BaCl2(100) (Pnma) on GaAs(110) (F-43m), fit 3; r²SCAN+rVV10; work of separation 0.439 J/m²; shortest distance across 2.43 Å; interface dipole -0.917 eV
Co2Al9(001) (P2_1/c) on MoP(10-10) (P-6m2); r²SCAN+rVV10; work of separation 2.84 J/m²; shortest distance across 2.06 Å; contact potential -0.982 eV
MgSc2S4(110) (Fd-3m) on top of YScO3(100) (Pnma); r²SCAN+rVV10 with HSE06 band edges; valence offset (film less substrate) 1.71 eV; conduction offset (film less substrate) -1.98 eV
In0.125Al0.8125Ga0.0625N/Al0.875Ga0.125N heterojunction, pseudomorphic on AlN(10−10); HSE06 + spin-orbit coupling; electron barrier from the first layer into the second 0.623 eV; computed first layer's gap 4.48 eV; computed second layer's gap 5.30 eV